First-principles data

* H1 O8 Sb3 (P1): DFT (LDA) magnetization M 0.00 μB per atom
* Au8 Y1 (I4/mmm): DFT (r2SCAN) shear modulus μ 16 GPa, tensile modulus 46 GPa
* Mg3 O12 Sc2 Si3 (Ia$\bar{3}$d): DFT (r2SCAN) magnetization M 0.00 μB per atom
* (C$_5$H$_{10}$PN)(CH$_2$PN) (P1): r²SCAN+D4 volume 10.8 A^3/atom